single indium atom on the (211) face of tungsten
functional: PBEsol
d$_{TS}$(ad–W), shortest, lowest-barrier hop: 2.83 Å
z$_{TS}$ − z$_{top}$(clean) for the lowest-barrier hop: 1.69 Å
net Bader charge at the saddle point of the lowest-energy hopping path: 0.08 e
adatom spin moment magnitude (Hirshfeld) at the lowest-barrier hopping saddle point: 0.00 Bohr magnetons